DFT results

4H-SiC(000-1) with single-bilayer steps and hydrogen passivation everywhere but the reaction site, reaction CH3* + H* → CH4(g) (recombinative desorption) at an atom of a step's edge and a top atom bonded to it (Si-CH3 and C-H), slab model with a 2.62 nm² lateral cell by RPBE//r2SCAN+rVV10 (remark: not checked against measurements) -> reaction energy to the separated products 1.85 eV, reaction energy, final state = products on the surface before desorption 1.95 eV, energy needed to release the adsorbed product into the gas phase -0.10 eV
MoO(CH3)Cl2(a) → MoO(CH3)Cl(a) + Cl(a) on the Mo(110) facet by rev-vdW-DF2 (remark: this method puts whole depositions too far uphill; a bond is so stretched that an adsorbate may be little more than its pieces) -> reaction energy at infinite separation of the adsorbed species -0.41 eV
loss of one I atom from adsorbed SiBr2I2 to the surface, forming SiBr2I* and I*, on Si-terminated Mo3Si(110) by optB88-vdW//rev-vdW-DF2 (remark: not checked against measurements) -> reaction energy at infinite separation of the adsorbed species -0.47 eV
reaction cyclo[C(CH3)CH2CH2CHCH]* → MeCpH* + H* on Si-terminated PtSi(011) (axes b < a < c), MeCpH: 1-methylcyclopentadiene by r2SCAN+rVV10//rev-vdW-DF2 (remark: not checked against measurements) -> reaction energy at infinite separation of the adsorbed species -0.48 eV
ScBr3* + AlH2* -> AlH2Br* + ScBr2* on Al/Sc-terminated Al3Sc (111) by optB88-vdW//rev-vdW-DF2 (remark: this method puts whole depositions too far uphill) -> reaction energy at infinite separation of the adsorbed species 1.11 eV
loss of the cyclo-CH2CHCHCHCHCH ligand from Ru(cyclo-CH2CHCHCHCHCH)(CO)3* to the Ru(10-15) surface, leaving Ru(CO)3* by r2SCAN+rVV10//rev-vdW-DF2 (remark: this method puts whole depositions too far uphill) -> reaction energy at infinite separation of the adsorbed species -0.97 eV
acac* + CH3OH* → Hacac* + CH3O* on Ir(211), Hacac: acetylacetone (enol), acac: acetylacetonate by r2SCAN+rVV10//rev-vdW-DF2 (remark: not checked against measurements) -> reaction energy at infinite separation of the adsorbed species -0.21 eV
amorphous SiO2 with 4.1 OH per nm², reaction O-H* + MoCl5 → O-MoCl4* + HCl at a full inhibitor layer of ethanol (bound by EtOH + OH* → C2H5O* + H2O; 3.4 per nm²), less one molecule per cell,, 1.45 nm² cell by optB88-vdW//r2SCAN+rVV10 (remark: not checked against measurements; one patch of a glass that a learned potential made; the slab has a lower form) -> net reaction energy with reactants and products at infinite separation -0.62 eV
BH2Cl(a) → BHCl(a) + H(a) on the Ni(111) facet by RPBE//rev-vdW-DF2 (remark: not checked against measurements) -> reaction energy at infinite separation of the adsorbed species -0.37 eV
amorphous Al2O3 surface bearing 7.2 OH groups per nm², reaction O-[C3H9Si]* + MoOCl4 → O-MoCl4(O[C3H9Si])* at a full inhibitor layer of (dimethylamino)trimethylsilane (bound by SiMe3(NMe2) + H* → SiC3H9* + C2H7N; 2.7 per nm²), 1.11 nm² of surface per supercell by HSE06-D3(BJ)//r2SCAN+rVV10 (remark: not checked against measurements; one patch of a glass that a learned potential made; the slab has a lower form) -> final-state energy with products adsorbed, relative to reactants at infinite separation -1.06 eV
the reaction CHNH2* → CNH2* + H* on Co/Si-terminated CoSi(100) by r2SCAN+rVV10//rev-vdW-DF2 (remark: not checked against measurements; the slab's lower magnetic state isn't used) -> reaction energy at infinite separation of the adsorbed species 0.79 eV
amorphous Si3N4 with 4.3×10¹⁴ cm⁻² NH2 and 4.3×10¹⁴ cm⁻² NH, reaction MeSO3H → O3SMe* + H* (by O-H scission, opening one of the surface's Si-N bonds; MeSO3H = methanesulfonic acid), 1.16 nm² of surface per supercell by rev-vdW-DF2//r2SCAN+rVV10 (remark: not checked against measurements; its edge-sharing tetrahedra may be unusually reactive; one patch of a glass that a learned potential made; the slab has a lower form) -> final-state energy with products adsorbed, relative to reactants at infinite separation -1.20 eV
amorphous WO3 surface bearing 4.1 OH groups per square nanometer, a model of the native oxide on W metal, reaction [C2H3O2]* + Ru(EtCp)2 → EtCp* + [C2H3O2]Ru(EtCp) (Ru(EtCp)2 = bis(ethylcyclopentadienyl)ruthenium) at a full inhibitor layer of acetic acid (bound by AcOH + OH* → C2H3O2* + H2O; 3.4 per nm²), 1.46 nm² of surface per supercell by HSE06-D3(BJ)//r2SCAN+rVV10 (remark: not checked against measurements; its electronic state is in doubt; one patch of a glass that a learned potential made) -> net reaction energy with reactants and products at infinite separation 3.22 eV
loss of one Cl atom from adsorbed AlClF2 to the surface, forming AlF2* and Cl*, on Al-terminated RuAl(100) by rev-vdW-DF2 (remark: this method puts whole depositions too far uphill) -> reaction energy at infinite separation of the adsorbed species 0.58 eV
borophosphosilicate glass with three B and two P to 14 Si (modelled as Si28B6P4O75), reaction B-O + HF → B-F + H-O of one molecule with one B-O bond, at one 1.35 Å bond picked as typical, with the attacked B bonded to 3 O, and the leaving O to 1 B and 1 Si at an angle of 142° to the bond by r2SCAN on r2SCAN+rVV10 geometries (remark: the same calculation in r2SCAN+rVV10 missed its lab check on reaction energies; the glass is a bond-switching model) -> energy change on reaction, starting from the free gas and the gas-free glass (negative when favoured) -0.27 eV
hydroxylated monoclinic HfO2(-111), with 2.3 terminal OH and 2.3 bridging OH per nm², reaction O-Hf(NMe2)3* + O → O-Hf(NMe2)2(NMeCH2)* + OH (hydrogen abstraction by a radical; following O-H* + Hf(NMe2)4 → O-Hf(NMe2)3* + HNMe2; the grafted Hf is bonded to two O of the surface), 1.31 nm² cell by RPBE//r2SCAN+rVV10 (remark: not checked against measurements) -> net reaction energy including product desorption, from separated reactants to separated products -0.81 eV, ΔE_rxn from the separated reactants to the separated products, at the most favourable site found -1.01 eV